Computed values

Calculations on the (100) surface of Sc3In2N5 (C2/m) (18.7 Å film) with PET-OMat-S (machine-learned potential) yield a surface energy σ of 2.08 J/m².

Calculations on a (10-10)-oriented surface of hcp palladium (11.8-Å-thick slab) with MACE-MPA-0 (machine-learned potential) yield a surface energy σ of 1.36 J/m². Experimentally, Pd (fcc, Fm-3m) has a mean surface energy of 2.1 J/m².

With PET-MAD-S 1.6+D3(BJ) (machine-learned potential), we obtain for a (110)-oriented surface of zincblende indium mononitride (14.1-Å-thick slab) a surface energy σ of 1.70 J/m².

With r2SCAN, we obtain for a (11-20)-oriented surface of AgInSn (P3m1) (6.9-Å-thick slab) a surface energy σ of 0.41 J/m².

With PET-OMat-S (machine-learned potential), we obtain for the (11-20) surface of InGaAlP3 (P3m1) (8.0 Å film) a surface energy σ of 0.67 J/m².

With r2SCAN, we obtain for a (010)-oriented surface of BaNCSCl (P21/m) (4.6-Å-thick slab) (remark: doubtful: it includes the strain energy of another functional's geometry) a surface energy σ of 0.23 J/m².

With WC, we obtain for a (001)-oriented surface of Ti3CN2 (Immm) (13.6-Å-thick slab) (remark: doubtful: it includes the strain energy of another functional's geometry) a surface energy σ of 3.03 J/m².

Calculations on a (0001)-oriented surface of iron sesquioxide (Fe2O3) (R-3c) (6.6-Å-thick slab) with AM05 (remark: doubtful: it includes the strain energy of another functional's geometry) yield a surface energy σ of 1.35 J/m². Experiment gives Fe2O3 (haematite, R-3c) a mean surface energy of 1.357 J/m² (surface free energy in vacuo).

With PBE+D3(BJ), we obtain for a (10-10)-oriented surface of hexagonal gallium monophosphide (6.6-Å-thick slab) (remark: doubtful: it includes the strain energy of another functional's geometry) a surface energy σ of 0.92 J/m². In the lab, GaP (F-43m) shows a surface energy of 1.5 J/m² (single crystal, (110) face, indentation bend fracture).

With PBE, we obtain for a (010)-oriented surface of CoNi2Al3 (Cmmm) (12.3-Å-thick slab) a surface energy σ of 1.59 J/m².

Calculations on a (111)-oriented surface of NaTh3 (Pm-3m) (8.6-Å-thick slab) with r2SCAN yield a surface energy σ of 0.91 J/m².

With PBEsol, we obtain for a (001)-oriented surface of FeB-type zirconium monosilicide (10.6-Å-thick slab) a surface energy σ of 2.52 J/m².

With MEAM (force field), we obtain for a (110)-oriented surface of B2 CoTi (8.4-Å-thick slab) a surface energy σ of 2.69 J/m².

With MACE-MPA-0 (machine-learned potential), we obtain for a (11-20)-oriented surface of CdPb (R-3m) (6.8-Å-thick slab) a surface energy σ of 0.29 J/m².

With PBEsol, we obtain for a (110)-oriented surface of chalcopyrite GaP0.5As0.5 (9.8-Å-thick slab) a surface energy σ of 0.80 J/m².

With PBEsol, we obtain for a (11-20)-oriented surface of ordered PbS0.5Se0.5 (R-3m) (10.6-Å-thick slab) a surface energy σ of 0.52 J/m².